According to HSE06, Al3LaSiC4 (space group I4/m) has a computed band gap of 0.87 eV.
At the HSE06 level, Ga2YLaCa2O8 (space group P21/m) shows a computed band gap of 5.10 eV.
At the HSE06 level, SnAl6Pb2Si6O24 (space group P3) shows a computed band gap of 5.47 eV.
At the r2SCAN+U level, Mo8PdCo7Sr16O48 (space group P-1) shows a computed band gap of 0.87 eV.